Computed values

Calculations on CuDyTl2Te3 [R3m, #160] with hybrid DFT (HSE06) (remark: 4f levels left out) yield a calculated VBM–CBM gap of 0.58 eV.